First-principles data

Within r2SCAN, hexagonal YSc₂Ti₃B₁₂ (space group P6/mmm, no. 191) is found to have a volume per atom of 9.5 Å³ per atom.
Within r2SCAN, the (112) tetragonal Cs₂PbGe surface (space group I4₁cd, no. 110) (remark: may be polar) is found to have a surface energy σ of 0.22 J/m^2.
Within PBEsol, the (170) tungsten aluminum boride MAB phase surface is found to have a surface energy σ of 2.25 J/m^2.
triclinic Hg₂Mo₂O₇ (space group P1̄, no. 2) was studied in HSE06, where its calculated E_gap equals 3.03 eV.
AgAl2AsTe2 (space group I-4m2) was studied in r2SCAN+rVV10, where its bulk modulus K equals 58 GPa.
tetragonal Be₄Al (space group I4/m, no. 87) was studied in r2SCAN, where its density equals 2.12 g/cm3, its formation energy with respect to competing phases equals 268 meV/atom, its cohesive energy equals 3.49 eV/atom and its density of states at the Fermi level equals 0.29 per eV per atom.
Within HSE06, Ga3AlN4 (space group P63mc) is found to have a calculated E_gap of 3.81 eV. When Al0.25Ga0.75N (alloy) is measured, the optical gap is 4.2 eV (film, nanostructure, 10 K, approximate absorption edge, waveguide layer in GaN quantum dot heterostructure, photoluminescence excitation).
Within r2SCAN+rVV10, Sb3Te2 (space group R-3m) is found to have a calculated E_gap of 0.00 eV.
Within r2SCAN, harmonic, monoclinic Ga₃Al₅O₁₂ (space group Cm, no. 8) is found to have a lowest zone-center optical phonon frequency from r2SCAN (imaginary modes shown as negative) of 87 cm-1, a highest Γ-point phonon frequency without LO-TO splitting (r2SCAN) of 863 cm-1, a softest cell-doubling zone-boundary phonon in r2SCAN (imaginary frequencies given as negative) of 62 cm-1, a largest-magnitude imaginary frequency in the r2SCAN phonon spectrum (shown as negative, 0 if none) of 0 cm-1, a phonon cutoff frequency from r2SCAN of 890 cm-1 and an average phonon frequency (r2SCAN) of 459 cm-1.
orthorhombic In₂SnO₅ (space group Cmcm, no. 63) was studied in HSE06, where its calculated E_gap equals 2.98 eV.
Within r2SCAN, La2ThH6 (space group I4/mmm) is found to have an enthalpy of formation of -0.70 eV/atom.
Within PBEsol, hexagonal ScPt₄Sn₅ (space group P6̄m2, no. 187) is found to have an enthalpy of formation of -0.66 eV/atom.
rhombohedral BaSr₃In₈Ge₁₅ (space group R3, no. 146) (temperature: 300) was studied in Boltzmann equation in r2SCAN, where its isotropic average of the lattice thermal conductivity tensor at 300 K (Boltzmann transport, r2SCAN meta-GGA) equals 0.27 W/(m·K), its worst-direction phonon thermal conductivity k_ph at 300 K (Boltzmann transport, r2SCAN) equals 0.26 W/(m·K), its ratio of maximum to minimum directional lattice thermal conductivity at 300 K from the Boltzmann transport equation with the r2SCAN functional equals 1.16, its mean fractional phonon linewidth at T = 300 K from r²SCAN Boltzmann transport calculations equals 5.93 % and its coherence fraction κ_C/(κ_P + κ_C) at 300 K from r2SCAN BTE calculations equals 72.59 %.
Within r2SCAN, CaDyTiNbO4N2 (space group Pc) is found to have a volume per atom of 11.9 Å³ per atom.
Within r2SCAN, trigonal Au₁₀Ga₂Al₃₃N₃₅ (space group P3m1, no. 156) is found to have an enthalpy of formation of -1.35 eV/atom.
Within HSE06, orthorhombic lanthanum manganite (space group Pnma, no. 62) is found to have a net magnetization of 0.00 μB per atom.
rhombohedral KNa₂AlF₆ (space group R3, no. 146) was studied in r2SCAN, where its hydrostatic piezoelectric charge coefficient equals 5.1 pC/N, its algebraically smallest principal piezoelectric strain constant under a polar-axis field equals 0.6 pC/N, its max. piezoelectric shear coefficient d_shear equals 14.3 pC/N and its k²_max (thickness-shear mode) equals 7.5 %.
rhombohedral Au₃Sn₄ (space group R3̄m, no. 166) was studied in r2SCAN, where its net magnetization equals 0.00 μB per atom.
Within r2SCAN, hexagonal Ba₂C₁₂HF (space group P6̄m2, no. 187) is found to have a density of 3.98 g/cm3, a formation energy with respect to competing phases of 7 meV/atom, a cohesive energy of 6.68 eV/atom and a density of states at the Fermi level of 0.18 per eV per atom.
the (0001) 6R-tantalum disulfide surface (space group R3m, no. 160) was studied in r2SCAN+rVV10, where its surface energy σ equals 0.21 J/m^2.
trigonal Mg₂As₂Te₂Se₃ (space group P3̄m1, no. 164) (temperature: 600, bands: hse06, carriers: electrons, doping: 19) was studied in phonons at Γ and the response to a field (r2SCAN+rVV10), where its DC dielectric constant specified in the AMSET settings equals 76.0 and its effective energy of the polar optical phonons equals 25 meV.
Within HSE06, KBaInMoO6 (space group F-43m) is found to have a calculated direct band gap of 3.68 eV.
Within HSE06, triclinic beryllium arsenide (space group P1̄, no. 2) (temperature: 300) is found to have a highest principal lattice thermal conductivity at 300 K from the Peierls–Boltzmann equation with the HSE06 hybrid functional of 10.54 W/(m·K), an average isotopically pure lattice thermal conductivity at 300 K (BTE, HSE06) of 7.25 W/(m·K), a relative contribution of four-phonon processes to the scattering of heat-carrying modes at 300 K, from the Boltzmann transport equation with HSE06 of 13.3 %, a thermal-conductivity-weighted median phonon mean free path at 300 K from HSE06 BTE calculations of 23.1 nm, a phonon thermal conductivity along a at 300 K from the BTE with HSE06 force constants of 6.32 W/(m·K) and a κ_L along b at 300 K (BTE, HSE06) of 10.51 W/(m·K).
Within r2SCAN+rVV10, 3R-molybdenum disulphide (space group R3m, no. 160) is found to have a calculated E_gap of 1.02 eV.
The (102) surface of HfRhBi (space group Pnma) was studied in r2SCAN+rVV10, where its surface energy σ equals 1.21 J/m^2.
tetragonal tin monosulfide (space group P4₁2₁2, no. 92) was studied in r2SCAN+rVV10, where its density equals 5.18 g/cm3, its formation energy with respect to competing phases equals 16 meV/atom and its cohesive energy equals 3.78 eV/atom. Experiment gives SnS (Pnma) a cohesive energy of 682 kJ/mol (heats of formation). Experiment gives SnS (herzenbergite, Pnma) a density of 5.22 g/cm³.
hexagonal Sc₂BeSi₃ (space group P6/mmm, no. 191) was studied in r2SCAN+rVV10, where its density equals 3.25 g/cm3, its formation energy with respect to competing phases equals 39 meV/atom, its cohesive energy equals 5.06 eV/atom and its density of states at the Fermi level equals 0.17 per eV per atom.
rhombohedral MgTi₂Ta₂N₅ (space group R3̄m, no. 166) was studied in r2SCAN, where its spectral width of the transparent region above the lowest plasmon frequency equals 0.00 eV, its width of the photon-energy range with indefinite permittivity equals 0.00 eV, its CIE 1976 a,b chroma equals 43, its lightness L* equals 74, its a* (+ red, − green) equals -4 and its colour coordinate b* equals 43.
monoclinic Cu₂MgTiO₄ (space group P2/m, no. 10) was studied in r2SCAN+U, where its ε_∞ equals 5.86, its frequency of the softest optical mode at the Brillouin-zone center equals 53 cm-1, its highest zone-centre phonon wavenumber with the longitudinal-optical (LO) correction equals 771 cm-1, its ω_min of the polar optical modes equals 53 cm-1 and its birefringence Δn at zero frequency equals 3.05.
tetragonal LiFe₂CrRh₂O₈ (space group P4₃2₁2, no. 96) was studied in r2SCAN+U, where its net magnetization equals 0.50 μB per atom.
Ba3Si4H2 (space group C2/c) was studied in r2SCAN, where its net magnetization equals 0.00 μB per atom.
monoclinic LiYMgMoN₄ (space group Pc, no. 7) was studied in r2SCAN, where its bulk modulus K equals 89 GPa.